Simulation summary

amorphous Ga-Zn-O with Ga:Zn = 5:1, O atom (bonded to 1 Ga and 2 Zn; 3.92 Å from the defect) at an O vacancy (charge +2; the missing O was bonded to 2 Ga and 1 Zn; nearest metals Ga at 2.0 Å, Ga at 2.1 Å, Zn at 2.5 Å, Ga at 3.6 Å and Zn at 3.7 Å) / LAK on r²SCAN geometries (remark: such values missed their lab check; a learned potential made the glass) / quadrupole coupling C_Q of ¹⁷O 4.23 MHz
m-HfO2, pair made of nitrogen replacing oxygen and scandium replacing hafnium, charge -1, spin 1/2, on the O site with 4 Hf at a mean 2.20 Å, about C1 symmetry, nucleus: Sc with 6 O at 2.02 to 2.24 Å and 1 N at 2.53 Å, part of the defect, 2.53 Å from the atom with the most spin / DD-PBE0 on HSE06 geometries (remark: transition-metal guests' couplings missed their lab check; this charge is never the stable one) / isotropic ⁴⁵Sc hyperfine coupling a 1.77 MHz / axial ⁴⁵Sc hyperfine coupling b (A∥ = a + 2b) 6.39 MHz
IrAl (Pm-3m), Ag on Al's site / RPBE on r²SCAN geometries (remark: not checked against measurements; may not be converged with the cell's size) / solution energy (against bulk Ag and bulk Al) 2.42 eV
amorphous phase of Ta2O5, one triplet O2 molecule, most stable site in a single supercell, center 2.25 Å from the nearest unperturbed host atom, shortest guest–host distance d(O–O) = 2.41 Å / r²SCAN on r²SCAN+rVV10 geometries (remark: not checked against measurements; a learned potential made the glass; the search can miss sites where the gas takes an electron or reacts) / solution energy (from the free gas, negative if bound) 0.72 eV
4H-SiC (P63mc), pair made of boron replacing carbon and silicon on the carbon site, 4H polytype, charge 0, spin 1/2, on the quasi-cubic site of C and the quasi-cubic site of C, about C1 symmetry, nucleus: Si with 3 C at 1.88 to 1.89 Å and 1 B at 1.98 Å, 1.98 Å from the atom with the most spin / PBEsol on HSE06 geometries (remark: the isotropic part lacks core polarization) / isotropic ²⁹Si hyperfine coupling a -69.0 MHz / axial ²⁹Si hyperfine coupling b (A∥ = a + 2b) -13.3 MHz
zincblende SiGe (F-43m), selenium replacing silicon, an ordered alloy, charge +1, spin 1/2, about Td symmetry, nucleus: Se with 4 Ge at 2.59 to 2.60 Å, part of the defect, 2.59 Å from the atom with the most spin / DD-PBE0 on HSE06 geometries (remark: the isotropic part lacks core polarization) / isotropic ⁷⁷Se hyperfine coupling a 1916 MHz / axial ⁷⁷Se hyperfine coupling b (A∥ = a + 2b) 0.00 MHz
bixbyite In2O3, pair made of gallium replacing indium and an oxygen self-interstitial, charge +1, spin 1/2, on the In site with 6 O at a mean 2.19 Å, about C1 symmetry, nucleus: Ga with 6 O at 1.90 to 2.21 Å, part of the defect, 2.01 Å from the atom with the most spin / r²SCAN on HSE06 geometries (remark: the isotropic part lacks core polarization; in a test radical the isotropic part was over 25% off the all-electron value) / isotropic ⁶⁹Ga hyperfine coupling a -39.9 MHz / axial ⁶⁹Ga hyperfine coupling b (A∥ = a + 2b) -0.90 MHz
β-Si3N4, pair made of oxygen replacing nitrogen and an oxygen interstitial, at the N site with 3 Si neighbors (average distance 1.74 Å), spin moment 1 μB in the -2 charge state and 0 μB in the -3 charge state / HISS (remark: one charge is never the lowest (negative U)) / mass-weighted displacement ΔQ between the charge states (-2/-3) 5.77 amu^½ Å / largest displacement of an atom between the charge states (-2/-3) 1.07 Å
zircon-type ZrSiO4, pair made of phosphorus replacing silicon and a silicon vacancy, lowest-energy configuration for each charge state / DFT-r2SCAN (remark: not checked against measurements) / lowest principal value of the elastic dipole (positive if it expands the crystal) (charge -3, Fermi level at the valence band top) 13.6 eV / middle principal value of the elastic dipole (positive if it expands the crystal) (charge -3, Fermi level at the valence band top) 13.9 eV / highest principal value of the elastic dipole (positive if it expands the crystal) (charge -3, Fermi level at the valence band top) 19.4 eV
Al substituting for Cu at the Σ5 (310)[001] symmetric tilt grain boundary in fcc Cu, one Al atom per 0.20 nm² of boundary, pulled along its normal at 0 K with the lateral lattice held, 40-site bicrystal 3.6 Å across at its narrowest with boundaries 12 Å apart / DFT-PBEsol (remark: not checked against measurements; too small to tell from the scatter between runs) / change in the ideal tensile strength from the clean boundary's 8.6 %
second transition state of Ga-N bond rupture in the wet etching of GaN by aqueous HF2⁻ (cluster model Ga(OH)F(H2O)-NHGa(OH)2(H2O)), 3 further explicit waters, etchant at 1 mol/L, a path on which the metal first binds the new group; at this point: Ga-F forms / ωB97M-V/SMD//B3LYP-D4 / Ga-N Wiberg bond order (bond to the leaving group) 0.55 / intrinsic atomic orbital charge on the central Ga 1.40 e / intrinsic atomic orbital charge on the leaving N -0.95 e / Ga-F Wiberg bond order (forming bond) 0.10
Pd2Si (P-62m), Fe2P-type structure, in tension along [0001], other stresses relaxed / DFT-r2SCAN (remark: past the first instability in r2SCAN) / volume change (at 42.5% tensile strain) 20.0 % / volume change (at 45% tensile strain) 21.8 % / volume change (at 47.5% tensile strain) 23.5 % / volume change (at 50% tensile strain) 25.1 %
gaseous SnOI2, name: diiodooxotin / ωB97M-V//ωB97X-D3(BJ) / I 5p share of the extra electron's orbital in the relaxed anion 38 % / Sn 5s share of the extra electron's orbital in the relaxed anion 26 % / Sn 5p share of the extra electron's orbital in the relaxed anion 22 % / O 2p share of the extra electron's orbital in the relaxed anion 10 %
F outdiffusion at θ-CuAl2(001) (Al termination), F areal density 1.4 nm⁻², from the energetically preferred site 2.15–5 Å below the surface to that in the top 2.15 Å / rev-vdW-DF2 (remark: not checked against measurements) / overall barrier (without zero-point energy) 0.66 eV / zero-point correction to the barrier -0.02 eV / rate prefactor (300 °C) 4.1e+12 s⁻¹
decomposition of SiClF* into SiCl* and F* over the Mo/Si-terminated (110) facet of MoSi2 in its tetragonal phase / harmonic transition-state theory on optB88-vdW//rev-vdW-DF2 (remark: the same calculation in rev-vdW-DF2 missed its lab check on barriers) / log10 of the forward rate constant in s⁻¹ (200 °C) 3.7 / log10 of the forward rate constant in s⁻¹ (300 °C) 5.4 / log10 of the forward rate constant in s⁻¹ (400 °C) 6.5 / log10 of the backward rate constant in s⁻¹ (300 °C, per site at unit coverages) 7.5
HfZrO4 (hafnium zirconium oxide) (Pc), pair made of aluminum replacing hafnium and titanium replacing hafnium, polar orthorhombic phase, Hf and Zr in alternate (001) planes, charge 0, spin 1/2, about C1 symmetry, nucleus: Ti with 7 O at 1.84 to 2.71 Å, part of the defect, 2.71 Å from the atom with the most spin / DFT-HSE06 (remark: a lower, rearranged state exists) / net spin on the atom (in its Voronoi cell) -0.005 electrons / net p spin on the atom (in its PAW sphere) -0.001 electrons / net d spin on the atom (in its PAW sphere) -0.005 electrons
Pt2Al3 (P-3m1), free-standing 0.49 nm diameter [2-1-10] nanowire, 5 atoms per repeat, as Al3Pt2, 300 K, current along the wire / PBEsol on rescaled r²SCAN geometries (remark: not checked against measurements; partly reconstructed from the ideal cut) / ballistic conductance (Fermi level shifted by -0.2 eV) 2.93 G₀ / ballistic conductance (Fermi level shifted by -0.1 eV) 2.99 G₀ / ballistic conductance (Fermi level shifted by +0.1 eV) 3.00 G₀ / ballistic conductance (Fermi level shifted by +0.2 eV) 2.96 G₀
the gas-phase reaction MoH2Cp2 + SiF(OH)(OSiH3)2 → MoH(OSiF(OSiH3)2)Cp2 + H2, second reactant: a molecular model of a silanol beside a fluoride; surface modeled: silica / PW6B95-D3(BJ)//ωB97X-D3(BJ) (remark: not checked against measurements) / reaction enthalpy at 298 K -25.2 kJ/mol
ZrO2(-111) (monoclinic, clean surface), C atom (bonded to 3 H and Al) of intact adsorbed AlMe2Cl, coverage 0.75 × 10¹⁴ cm⁻² / PBEsol ΔSCF on r²SCAN+rVV10 geometries (remark: its lab check passed, but had no case like this) / core-level C 1s binding energy (from the vacuum level of the adsorbate-free surface, calibrated to one measured line) 288.40 eV
Pca2₁ Hf0.25Zr0.75O2 with 12.5% La on cation sites, compensated by vacancies on 3.12% of O sites, stress-free, one Zr21Hf7La4O62 SQS, monodomain, 1 = long axis, 3 = polarization direction with fluorite as the nonpolar reference / DFT (LDA) (remark: not checked against measurements; the polar phase is strongly distorted) / piezoelectric constant d33 -1.3 pm/V / piezoelectric constant d31 3.0 pm/V / piezoelectric constant d32 -1.8 pm/V / piezoelectric constant d15 3.7 pm/V / piezoelectric constant d24 12.2 pm/V / piezoelectric constant d33,f of a clamped film (along c) -1.04 pm/V
Ru(0001)-(1×1)-H with H in all fcc hollows, O atom (in a molecule with no bond to the surface; bonded to C and Hf; O-C 1.39 Å, O-Hf 1.93 Å; one of 3 alike) of intact adsorbed Hf(OMe)4, coverage 0.99 × 10¹⁴ cm⁻² / r²SCAN ΔSCF on r²SCAN+rVV10 geometries (remark: its lab check passed, but had no case like this; the hole is probably overscreened in this small cell) / core-level O 1s binding energy (from the Fermi level, calibrated to one measured line) 531.04 eV
amorphous In-Ga-Zn oxide (In:Ga:Zn = 2:3:1), Ga atom (neighbours O at 1.87, 1.88, 1.94 and 2.08 Å; H at 1.71 Å; nearest metal Zn at 2.90 Å; 1.71 Å from the defect) at an O vacancy holding one H (charge -1; as H on metal; the missing O was bonded to 1 In and 2 Ga; nearest metals In at 1.8 Å, Ga at 1.8 Å, Ga at 2.4 Å, Zn at 2.8 Å and In at 2.9 Å) / HSE06 ΔSCF on r²SCAN geometries (remark: not checked against measurements; a learned potential made the glass; metals trap two of the electrons, and in HSE06 such forms are almost never as stable as charge +1; without the cell's charged background, about 0.2 eV higher per unit of positive charge) / core-level Ga 2p binding-energy shift (relative to its element's mean in the defect-free film) -0.39 eV
gas-phase abstraction Ru(PhEt)(chd) + F → Ru(cyclo[C(CH2CH2)CHCHCHCHCH])(chd) + HF, PhEt: ethylbenzene, chd: 1,3-cyclohexadiene / PBE0-D3(BJ)//ωB97X-D3(BJ) (remark: the same calculation in ωB97M-V missed its lab check on transition metals' reaction enthalpies) / reaction enthalpy at 298 K -140.8 kJ/mol
otherwise H-covered Si(110), reaction SiH2Cl2(g) → SiHCl2* + H* (dissociative adsorption) at two top atoms that face each other across a trough (bare Si and bare Si), 1.25 nm² cell / r²SCAN+rVV10 / length of the new Si-Si bond in the product 2.36 Å / length of the new H-Si bond in the product 1.49 Å
2H-MoS2:Cl (P63/mmc, [Cl] = 7.7×10²⁰ cm⁻³, 2.08% of S sites), bulk, supercell with neutral dopants, fixed undoped r2SCAN+rVV10 lattice, Wyckoff site symmetry m, spin-orbit coupling omitted / TASK on r²SCAN+rVV10 geometries (remark: not checked against measurements; another form is close in energy, and other methods may prefer it; one dopant per cell can't show mixed charge states) / number of free carriers per dopant in the host's bands 0.00
TiN(001)/monoclinic ZrO2(010)/TiN(001) capacitor with excess oxygen (5.5 atoms/nm²), added O atom (bonded to 1 Ti at 1.75 Å and 2 Zr at 2.30 to 2.38 Å; 2.5 Å into the monoclinic ZrO2(010) from the electrode's outer plane) at interstitial O (2.5 Å into the monoclinic ZrO2(010) from the electrode's outer plane) in a stack / LAK ΔSCF on r²SCAN geometries (remark: atoms' shifts narrowly missed their lab check; one small model of the interface; includes a wider rearrangement of the stack; atoms move off their sites; the shift's zero is unsure by a few tenths of an eV) / core-level O 1s binding-energy shift (relative to the mean line 3 to 5.5 Å from the metal in the monoclinic ZrO2(010) without the defect) -0.83 eV
HfO2 in the polar orthorhombic (Pca2₁) phase with anion-site N (3.12%) and compensating vacancies on 1.56% of the O sites, Hf32O61N2 supercell of a (001) film at -2% biaxial strain, uniform switching path through Pbcm with oxygen crossing the cation planes / DFT-r2SCAN (remark: the same calculation in r2SCAN+rVV10 missed its lab check; real films switch at far lower fields) / intrinsic coercive field from the path's steepest slope (forward) 23.2 MV/cm / intrinsic coercive field from the path's steepest slope (backward) 21.2 MV/cm
the product complex of the gas-phase protolysis GeCl2(NH2)2 + NH3 → GeCl(NH2)3 + HCl, singlet / ωB97X-D3(BJ) / H-Cl distance (bond that the reaction forms) 1.35 Å / H-Cl Mayer bond order (bond that the reaction forms) 0.83
a-In–Ga–Zn–O with cation ratio In:Ga:Zn = 1:3:6, Zn atom (with a share of the trapped electrons; neighbours O at 1.91, 2.00 and 2.12 Å; nearest metal Zn at 2.48 Å; 3.45 Å from the defect) at interstitial H (charge -1; as a hydroxyl; nearest metals Zn at 2.4 Å, Ga at 2.4 Å, Zn at 2.5 Å, Zn at 2.6 Å and Ga at 2.6 Å) / DFT-r2SCAN (remark: a learned potential made the glass; metals trap two of the electrons, and in HSE06 such forms are almost never as stable as charge +1; includes a lasting rearrangement of the glass) / gain of s electrons in the atom's sphere (relative to the same atom without the defect) 0.08
Ge (Fd-3m), Cu substituting for Ge at an undissociated screw dislocation, Burgers vector 1/2⟨110⟩, line along ⟨110⟩, core structure: glide set, reconstructed with a double period, one defect per 16.1 Å of line / HSE06 on r²SCAN geometries (remark: the same calculation in r2SCAN missed its lab check in Si; an electronic state is unsure) / binding energy to the dislocation (positive if they attract, Fermi level 48% of the way up the gap, charge -1 at the core and -2 in the bulk) 1.22 eV / binding energy to the dislocation (positive if they attract, charge -1) 1.23 eV
surface reaction SiH2I2_ads → SiHI2_ads + H_ads on Ti5Si3(0001), Si/Ti termination / r²SCAN+rVV10//rev-vdW-DF2 (remark: the same calculation in rev-vdW-DF2 missed its lab check; run without spin, with rev-vdW-DF2's change with spin added; the program warned about an electronic state; the barrier may be too low, as DFT didn't follow the whole path; it probably has a faster way to split) / energy of the transition state relative to the gas-phase reactant -2.74 eV
alpha-Al2O3 (R-3c), chromium replacing aluminum, charge +2, spin 1/2, about C1 symmetry, nucleus: O with 3 Al at 1.88 to 2.02 Å and 1 Cr at 1.94 Å, 1.94 Å from the atom with the most spin / DFT-HSE06 / isotropic ¹⁷O hyperfine coupling a 1.82 MHz / axial ¹⁷O hyperfine coupling b (A∥ = a + 2b) 3.41 MHz / quadrupole coupling eQVzz/h of ¹⁷O -3.50 MHz / field-gradient asymmetry η 0.88 / net spin on the atom (in its Voronoi cell) -0.007 electrons / net p spin on the atom (in its PAW sphere) -0.012 electrons